Computed values

With r2SCAN+rVV10 shifted to the HSE06 gap, we obtain for Tl2Cu3FeTe4 (space group C222, #21) a refractive index at long wavelengths of 4.02, an electronic permittivity of 16.2, a refractive index at 589 nm of 3.10, a birefringence at long wavelengths of 0.351, a birefringence at 589 nm of 0.783 and an onset of direct absorption at 1 per μm of 0.90 eV.